Compound  Case  Functional  Remark  Result
CH3OH* → CH2OH* + H* on EtCp-precovered Ru(0001) (1.9 EtCp/nm²)  simulation cell of 1.59 nm² in the surface plane  rev-vdW-DF2  not checked against measurements  reaction energy at infinite separation of the adsorbed species -0.31 eV
InGaZnO4 in the amorphous state  O atom (neighbours Zn at 2.02 Å (which has 4 O), In at 2.13 Å (5 O), In at 2.14 Å (6 O), In at 2.27 Å (6 O)), quenched structure 2, no defects, broadening of 1 eV, energy axis shifted so the ZnO peak matches experiment  r2SCAN with half a core hole  such values missed their lab check; a learned potential made the glass  E_onset (O K-edge, σ = 0.25 Mb) 531.67 eV; center of mass of the O K-edge XAS spectrum between 528 and 548 eV 538.45 eV; oxygen K-edge absorption peak energy (1st of 5 peaks) 533.4 eV; energy position of oxygen K-edge XANES peak 2 of 5 535.2 eV; O K-edge absorption peak energy (3rd of 5 peaks) 537.3 eV; position of the 4th of 5 absorption peaks at the O K edge 542.1 eV
amorphous SiO2 with 4.1 OH per 100 Å² of surface  MoO2Cl2 adsorbed on a full inhibitor layer of benzotriazole (bound by benzotriazole + OH* → C6H4N3* + H2O; 2.1 per nm²), less one molecule per cell,, A = 1.45 nm², P = 10 Pa  transition-state theory on r2SCAN+rVV10  not checked against measurements; a better pose may have been missed; one patch of a glass that a learned potential made; the reference layer relaxed to a lower form; the slab has a lower form; with estimated vibrations  log10 of the equilibrium fractional coverage of the molecular (non-dissociated) precursor state at 400 °C, ignoring its reactions -7.0